Simulation summary

Formula	System	Theory	Remark	Change in apparent activation energy relative to the clean surface, both measured from the gas phase [eV]
reaction Ru(cymene)(tmm)* + O* → Ru(CH2C(CH)CH2)(cymene)* + OH* on Ru(0001) precovered with 5.0 O per nm²	1.59 nm² cell, cymene: p-cymene, tmm: trimethylenemethane	optB88-vdW//rev-vdW-DF2	the same calculation in rev-vdW-DF2 missed its lab check on clean surfaces' barriers; the clean surface's cell may differ in width	0.42
reaction Ir(C2H4)2(acac)* → Ir(C2H4)(acac)* + C2H4* on Ir(111) precovered with 15.5 Zn per nm²	1.61 nm² cell, acac: acetylacetonate	optB88-vdW//rev-vdW-DF2	the same calculation in rev-vdW-DF2 missed its lab check on clean surfaces' barriers; it binds differently on the clean surface; the clean surface's value is doubtful	1.79
reaction TiCpCl3* + H* → TiCl3* + CpH* on Si-terminated C54-TiSi2(111) precovered with 13.9 H per nm²	supercell area of 1.36 nm²	r2SCAN+rVV10//rev-vdW-DF2	the same calculation in rev-vdW-DF2 missed its lab check on clean surfaces' barriers; the barrier may be too high, as the path starts above the reactants' lowest state; the surface itself rearranges; the layer rearranges into a higher form than its reference, and a lower one may exist; may include a further rebuilding of the surface; the clean surface's value is doubtful; only an estimate, as no saddle converged; further bonds break past the saddle	2.03
reaction Nb(Cp)* → Nb(cyclo[CCHCHCHCH])* + H* on Si-terminated NbSi2(10-12) precovered with 15.6 Si per nm²	supercell area of 1.53 nm²	r2SCAN+rVV10//rev-vdW-DF2	the same calculation in rev-vdW-DF2 missed its lab check on clean surfaces' barriers; the layer has a lower arrangement that the search missed; the saddle has no imaginary mode on a rigid slab; the surface itself rearranges; counts from the reactant's rearranged layer; the layer is metastable; the barrier may be too low, as DFT didn't follow the whole path; the saddle is mainly another motion than the bond's breaking	0.32
reaction MoH2Cp2* → MoHCp2* + H* on Mo(110) precovered with 1.7 (Cp) per nm²	supercell area of 1.75 nm²	optB88-vdW//rev-vdW-DF2	the same calculation in rev-vdW-DF2 missed its lab check on clean surfaces' barriers	0.50
surface reaction Co(CH2CHCH2)(CO)3(ads) → Co(CO)3(ads) + CH2CHCH2(ads) on Co/Si-terminated CoSi(100) with preadsorbed Si at a coverage of 14.1 nm⁻²	supercell area of 1.56 nm²	rev-vdW-DF2	this method missed its lab check on clean surfaces' barriers; the barrier may be far too high, as the path may not begin at the reactant's lowest pose; the surface itself rearranges; DFT didn't follow the whole path; it binds differently on the clean surface	1.09
the reaction AlH(CH3)2* → Al(CH3)2* + H* on Al-terminated RuAl(100) precovered with 16.7 O per nm²	1.07 nm² cell	r2SCAN+rVV10//rev-vdW-DF2	the same calculation in rev-vdW-DF2 missed its lab check on clean surfaces' barriers; the layer has a lower arrangement that the search missed; the surface itself rearranges; the layer rearranges into a lower form than its reference; only an estimate, as no saddle converged; it binds differently on the clean surface	-1.38
Ni(CH2CHCH2)2* → Ni(CH2CHCH2)* + CH2CHCH2* on Cl-precovered, Si-terminated NiSi2(111) (7.8 Cl/nm²)	supercell area of 1.15 nm²	optB88-vdW//rev-vdW-DF2	the same calculation in rev-vdW-DF2 missed its lab check on clean surfaces' barriers; the surface itself rearranges; the layer rearranges into a higher form than its reference, and a lower one may exist; it binds differently on the clean surface	3.09
reaction Ni(dmap)2* → Ni(CH3N(CH3)CH2C(CH3)O)(dmap)* + H* on Al/Ni-terminated NiAl(110) precovered with 12.2 Al per nm²	1.64 nm² cell, dmap: 1-dimethylamino-2-propoxide	r2SCAN+rVV10//rev-vdW-DF2	the same calculation in rev-vdW-DF2 missed its lab check on clean surfaces' barriers; the clean surface was searched harder than the layer; only an estimate, as no saddle converged; further bonds break past the saddle	0.03
reaction Si2H6* → 2 SiH3* on Ni-terminated δ-Ni2Si(100) (axes b < a < c) precovered with 2.9 PF3 per nm²	supercell area of 1.05 nm²	rev-vdW-DF2	this method missed its lab check on clean surfaces' barriers; the barrier may be too high, as the path starts above the reactants' lowest state; the saddle has no imaginary mode on a rigid slab; the layer rearranges into a higher form than its reference, and a lower one may exist; the barrier may be too low, as DFT didn't follow the whole path; the clean surface was searched harder than the layer; an earlier saddle may be higher	0.35